DFT results

HSE06 predicts that V_O× (3-fold site) in LaZr2NbO8 (C2) (pure-element reservoirs, 24-atom supercell) (remark: doubtful: it includes the strain energy of another functional's geometry) has a formation energy of 5.61 eV.

r2SCAN gives V_Sn× (site 2 of 3) in AgIn6Au5Sn3 (P1) (pure-element reservoirs, 30-atom supercell) a formation energy of 0.42 eV.

r2SCAN predicts that O_i× in Ti5V8 (R-3m) (Ti-rich limit, 52-atom supercell) has a formation energy of -5.57 eV.

BEEF-vdW predicts that V_Sb× in RuSbP (Pmn21) (pure-element reservoirs, 24-atom supercell) has a formation energy of 1.90 eV.

LDA gives Sb_In× in Ni6In2SnSb (P-6m2) (pure-element reservoirs, 30-atom supercell) (remark: doubtful: it includes the strain energy of another functional's geometry) a formation energy of -0.42 eV.

HSE06 gives a neutral Sn vacancy (site 2 of 2) in Ba2Sn3S8 (C2/m) (26-atom cell, from the pure elements) a formation energy of 2.24 eV.

PBEsol predicts that a neutral Ag vacancy in ScPtAg (P4/nmm) (24-atom cell, from the pure elements) has a formation energy of 1.31 eV.

r2SCAN gives V_Sr× in SrTcO3 (Imma) (pure-element reservoirs, 30-atom supercell) a formation energy of 4.58 eV.

r2SCAN-L gives Zr_Pd× (site 3 of 4) in MgZr2Pd9 (P4/mmm) (pure-element reservoirs, 24-atom supercell) (remark: doubtful: it includes the strain energy of another functional's geometry) a formation energy of 1.88 eV.

PBEsol predicts that V_Ga× in ZnGa2SnN4 (Pmm2) (pure-element reservoirs, 32-atom supercell) (remark: doubtful) has a formation energy of 6.68 eV.

r2SCAN gives a neutral Hg-on-Mg antisite in MgHgZn2Te4 (P3m1) (32-atom cell, from the pure elements) a formation energy of 1.75 eV.

BEEF-vdW predicts that V_Zn× (site 1 of 3) in LaZn4 (Cmcm) (Zn-rich limit, 30-atom supercell) (remark: doubtful: it includes the strain energy of another functional's geometry) has a formation energy of 1.00 eV.